tellurobismuthite (bismuth telluride), (0001) face
functional: r²SCAN+rVV10
surface energy σ: 0.15 J m⁻²

Nb1 Sn1 Ti2 (space group P4_2/mmc), (212) face
functional: r2SCAN meta-GGA
surface energy σ: 1.88 J m⁻²

Mg1 Se4 Y2 (space group C2/m), (112) face
functional: r²SCAN+rVV10
surface energy σ: 0.57 J m⁻²

Ag1 Cl6 Cs2 Rh1 (space group Fm-3m), (110) face
functional: r2SCAN meta-GGA
surface energy σ: 0.29 J m⁻²

ScFe4Ga8 (space group I4/mmm), (100) surface
functional: r2SCAN meta-GGA
surface energy σ: 1.08 J m⁻²

MgTe (space group P42/mmc), (211) surface
functional: r²SCAN+rVV10
surface energy σ: 0.12 J m⁻²

Bi1 Pb2 Se4 Tl1 (space group P4/mmm), (100) face
functional: r²SCAN+rVV10
surface energy σ: 0.32 J m⁻²

Ca1 Pd6 S6 Se2 Ti1 (space group R-3), (01-12) face
functional: r2SCAN meta-GGA
remark: perhaps lowered by a distortion
surface energy σ: 0.63 J m⁻²

Ti3Mn2FeN (space group F-43m), (100) surface
functional: r2SCAN meta-GGA
surface energy σ: 2.67 J m⁻²

B2 Ni5 O10 Zr1 (space group Pmc2_1), (100) face
functional: r2SCAN meta-GGA
surface energy σ: 1.13 J m⁻²

Ca3La12Ni5N15 (space group P2), (30-1) surface
functional: r2SCAN meta-GGA
surface energy σ: 0.69 J m⁻²

La1 O3 W1 (space group Pnma), (101) face
functional: r2SCAN meta-GGA
remark: may be polar
surface energy σ: 1.43 J m⁻²

Pt3 Se4 Sr1 (space group Pm-3n), (210) face
functional: r²SCAN+rVV10
surface energy σ: 0.90 J m⁻²

Au1 Dy1 Pt1 (space group Cmcm), (130) face
functional: r2SCAN meta-GGA
surface energy σ: 1.05 J m⁻²

Al2 Co1 Mn5 Ta4 (space group C2/m), (20-1) face
functional: r2SCAN meta-GGA
surface energy σ: 2.64 J m⁻²

Hf1 La3 O12 Sr1 Y3 (space group P1), (010) face
functional: r2SCAN meta-GGA
surface energy σ: 1.26 J m⁻²

C2 F4 O4 S1 (space group P2_1/c), (10-1) face
functional: r²SCAN+rVV10
surface energy σ: 0.13 J m⁻²

AlCr7O12 (space group R-3), (0001) surface
functional: r²SCAN+U
surface energy σ: 1.59 J m⁻²

H1 Mn1 Ti1 (space group P4/mmm), (101) face
functional: r2SCAN meta-GGA
surface energy σ: 1.82 J m⁻²

sodium gallium hydride (NaGaH4) (space group I4_1/a), (001) face
functional: r2SCAN meta-GGA
surface energy σ: 0.13 J m⁻²

tetragonal praseodymium orthovanadate (space group I4_1/amd), (100) face
functional: r2SCAN meta-GGA
surface energy σ: 0.58 J m⁻²

O5 Ti4 (space group I4/m), (001) face
functional: r2SCAN meta-GGA
surface energy σ: 1.10 J m⁻²

Al1 Mn3 Ta2 (space group R-3m), (11-23) face
functional: r2SCAN meta-GGA
surface energy σ: 2.53 J m⁻²

Bi1 F6 K1 Tl1 (space group Pmmm), (010) face
functional: r2SCAN meta-GGA
surface energy σ: 0.23 J m⁻²

Zr2(CN2)N2 (space group P63/mmc), (11-20) surface
functional: r2SCAN meta-GGA
surface energy σ: 1.27 J m⁻²

Al1 As2 Ga1 S1 Zn1 (space group Imm2), (116) face
functional: r2SCAN meta-GGA
surface energy σ: 0.66 J m⁻²

Fe1 In6 Rh1 (space group Pmn2_1), (110) face
functional: GGA-PBEsol
surface energy σ: 1.06 J m⁻²

Sc2Nb3Mn9Al (space group Imma), (101) surface
functional: GGA-PBEsol
surface energy σ: 2.87 J m⁻²

barium zirconium selenide (BaZrSe3) (space group Pnma), (121) face
functional: r²SCAN+rVV10
surface energy σ: 0.67 J m⁻²

zinc thiogallate (ZnGa2S4) (space group P-42m), (101) face
functional: GGA-PBEsol
remark: may be polar
surface energy σ: 0.73 J m⁻²

O7 Ru2 Sr2 (space group Fd-3m), (210) face
functional: r2SCAN meta-GGA
surface energy σ: 1.14 J m⁻²

Si1 Ti2 (space group I4/mcm), (110) face
functional: r2SCAN meta-GGA
surface energy σ: 2.67 J m⁻²